{"formula": "wurtzite AlN co-doped with Zn (8.33% of cation sites) and Ta (4.17% of cation sites)", "case": "relaxed lattice parameters and positions (zero stress), one Al42Zn4Ta2N48 SQS, no configurational averaging", "xc": "DFT-LDA", "vL along c at constant D [km/s]": 9.55}
{"formula": "wurtzite Al0.67Sc0.33N with Gd on 8.33% of the cation sites", "case": "stress-free, one quasi-random Al28Sc16Gd4N48 cell", "xc": "r²SCAN", "vL along c at constant D [km/s]": 7.95}
{"formula": "wurtzite AlN co-doped with Mg (8.33% of cation sites) and Sn (8.33% of cation sites)", "case": "relaxed lattice parameters and positions (zero stress), one Al40Mg4Sn4N48 SQS, no configurational averaging", "xc": "HSE", "vL along c at constant D [km/s]": 9.96}
{"formula": "wurtzite GaN alloyed with La at 33.3% of the cation sites", "case": "(0001) thin film under +2% biaxial strain, one quasirandom Ga32La16N48 supercell", "xc": "DFT-LDA", "remark": "not checked against measurements", "vL along c at constant D [km/s]": 5.61}
{"formula": "wurtzite BeO alloyed with Mg at 16.7% of the cation sites", "case": "relaxed lattice parameters and positions (zero stress), one Be40Mg8O48 SQS, no configurational averaging", "xc": "HSE", "remark": "not checked against measurements", "vL along c at constant D [km/s]": 11.06}
{"formula": "wurtzite GaN with La on 16.7% of the cation sites", "case": "(0001) film at 0% biaxial strain, one quasi-random Ga40La8N48 cell", "xc": "r2SCAN+rVV10", "remark": "not checked against measurements", "vL along c at constant D [km/s]": 6.87}
{"formula": "wurtzite GaN with Li on 4.17% of the cation sites and P on 4.17% of the cation sites", "case": "stress-free, one quasi-random Ga44Li2P2N48 cell", "xc": "HSE", "remark": "not checked against measurements", "vL along c at constant D [km/s]": 8.11}
{"formula": "wurtzite GaN with Sc on 33.3% of the cation sites", "case": "(0001) film at -1% biaxial strain, one quasi-random Ga32Sc16N48 cell", "xc": "DFT-LDA", "remark": "not checked against measurements", "vL along c at constant D [km/s]": 7.22}
{"formula": "wurtzite AlN co-doped with Zn (16.7% of cation sites) and Hf (16.7% of cation sites)", "case": "(0001) thin film under -1% biaxial strain, one quasirandom Al32Zn8Hf8N48 supercell", "xc": "GGA-PBEsol", "remark": "not checked against measurements", "vL along c at constant D [km/s]": 7.46}
{"formula": "wurtzite Al0.75Sc0.25N with Zn on 12.5% of the cation sites and compensating vacancies on 4.17% of the N sites", "case": "stress-free, one quasi-random Al30Sc12Zn6N46 cell", "xc": "r²SCAN", "vL along c at constant D [km/s]": 8.30}
{"formula": "wurtzite GaN alloyed with In at 8.33% of the cation sites", "case": "(0001) thin film under -3% biaxial strain, one quasirandom Ga44In4N48 supercell", "xc": "DFT-LDA", "remark": "not checked against measurements", "vL along c at constant D [km/s]": 8.29}
{"formula": "wurtzite AlN co-doped with Ca (12.5% of cation sites) and Ti (12.5% of cation sites)", "case": "relaxed lattice parameters and positions (zero stress), one Al36Ca6Ti6N48 SQS, no configurational averaging", "xc": "r²SCAN", "vL along c at constant D [km/s]": 9.41}